First-principles data

HISS gives a regular Si-Si bond with added N near the interface of SiO2 on Si0.75Ge0.25(001) strained to Si (1.6 Å from interface 1 on the Si0.75Ge0.25 side) (remark: one site in one model; one charge is only metastable; the defect moves or rebonds away from this site; its rebonding leaves an atom further out short of a bond; the same calculation in HSE06 missed its lab check) an Et − Ev (+1/0), Si0.75Ge0.25 of 1.26 eV.